Calculated properties

According to DFT (r2SCAN), a Cd substitutional on Tl (CdTl) (site 2 of 2) in yttrium thallium indium bromide YTl2InBr6 (space group R3) (sublattice concentration 1/6) has a net μ_spin per cell of 1 μB and a maximum site-projected spin moment of 0.492 μB. According to PET-OMAD-S+D3(BJ) (machine-learned potential), Au2SnS2Te (space group Cmc2_1) (remark: doubtful: it relaxed to a cell whose proportions differ from the given one's by over 8%) has a formation enthalpy of -0.08 eV per atom. At the hybrid DFT (HSE06) level, the (110) face of sodium silver carbide NaAgC2 (space group P4/mmm) (10.5 Å thick) shows a surface formation energy of 0.15 J m⁻². At the DFT (PBEsol) level, neutral interstitial O (O_i) in NiCu15 intermetallic (space group P-6m2) (48-atom supercell) shows a DOS within ~0.4 eV of E_F of 0.359 states/eV per atom. At the PET-MAD-S 1.6 (machine-learned potential) level, a Cd substitutional on Nb (CdNb) in A15 Nb3Ge (sublattice concentration 1/24) shows a substitutional energy of 1.29 eV. At the SevenNet-l3i5 (machine-learned potential) level, a Hf substitutional on Bi (HfBi) in eulytite (Bi4Si3O12) (sublattice concentration 1/8) shows a substitutional energy of -5.18 eV. At the DFT (r2SCAN) level, the (100) face of HfTi2Ga2 intermetallic (space group P4/mbm) (7.2 Å thick) shows a calculated energy band gap of 0.00 eV. According to hybrid DFT (HSE06), PdPt11Te6 (space group P1) (far pair) has a DOS within ~0.4 eV of E_F of 0.369 states/eV per atom. According to DFT (r2SCAN), Ga2Al3BAs6 (space group Pm) has a lattice constant a of 6.787 angstrom, a b of 3.908 angstrom and a cell parameter along the c axis of 9.609 angstrom. According to DFT (r2SCAN), Ca substituting for Gd (site 2 of 3) in monoclinic Gd2O3 (space group C2/m) (1 in 12) has a net μ_spin per cell of 76 μB and a maximum site-projected spin moment of 6.750 μB. According to r²SCAN+D3(BJ), the (010) face of Mg2La3In4 intermetallic (space group C2/m) (9.9 Å thick) has a DOS within ~0.2 eV of E_F of 0.684 states/eV per atom. According to MACE-MPA-0 (machine-learned potential), Co6BSn2 (space group Fm-3m) has a formation enthalpy of -0.06 eV per atom. According to DFT (r2SCAN), a Sb substitutional on Ge (SbGe) (8-fold site) in lanthanum scandium rhodium germanide La2ScRh4Ge3 (space group C222) (sublattice concentration 1/9) has a DOS within ~0.4 eV of E_F of 0.549 states/eV per atom. At the hybrid DFT (HSE06) level, a neutral C vacancy defect (VC) (next to 4 Nb and 2 Ta) in titanium niobium tantalum carbide TiNb2TaC4 (space group P4/mmm) (32-atom simulation cell, with respect to the elemental phases) (remark: doubtful: it includes the strain energy of another functional's geometry) shows an energy of formation of 0.06 eV. At the DFT (PBEsol) level, Pt5Ni intermetallic (space group Pm) shows a total magnetic moment per atom of 0.31 μB per atom. According to r²SCAN+D3(BJ), the (001) face of scandium zirconium nitride Sc2ZrN3 (space group Immm) (9.5 Å thick) has an E_vac − E_F of 2.21 eV. According to DFT (PBEsol), O substituting for C (site 3 of 3) in Zr2Ta3C5 (space group R-3m) (20% O) has a DOS within ~0.4 eV of E_F of 0.379 states/eV per atom. According to TM, the (111) surface of vacancy-ordered double perovskite K2TiCl6 (space group Fm-3m) (11.2 Å film) has an EA of 4.46 eV. At the hybrid DFT (HSE06) level, the gadolinium nickel germanide GdNi4Ge (space group Cmmm) shows a DOS within ~0.4 eV of E_F of 0.405 states/eV per atom, a spin polarisation of the electronic states near the Fermi level of 6.31 % and a maximum site-projected spin moment of 7.158 μB. According to DFT (PBEsol), BaPdP (space group P63/mmc) (remark: without LO-TO splitting) has a highest optical phonon frequency at Γ of 283 cm^-1. According to rVV10, a neutral W antisite on the Te site (WTe) (site 1 of 3) in W2SeTe3 (space group P-3m1) (48-atom supercell) (remark: doubtful) has a net μ_spin per cell of 0.185 μB and a maximum site-projected spin moment of 0.043 μB. At the DFT (LDA) level, a neutral Ga vacancy defect (VGa) (site 1 of 2) in In3GaTe2Se2 (space group P3m1) (48-atom supercell) (remark: doubtful) shows a net μ_spin per cell of 0.470 μB and a maximum site-projected spin moment of 0.063 μB. At the r²SCAN+D3(BJ) level, Au3Te6BrCl2 (space group P1) shows a VRH shear modulus G of 12.40 GPa, a VRH Young's modulus of 33.42 GPa, a Γ-point frequency of the computational cell's topmost phonon branch of 176.0 cm^-1, an E_mix (ref. AuTe2Cl and AuTe2Br, both Cm) of 1.838 meV per atom, a Voigt-Reuss-Hill Poisson ratio ν_VRH of 0.348 and a polycrystalline longitudinal sound velocity of 2.708 km s⁻¹. According to PET-OMat-S (machine-learned potential), a neutral Ca-on-Sr antisite in SrCa2LaIr (space group P4/mmm) (30-atom cell, from the pure elements) has an energy of formation of 0.02 eV.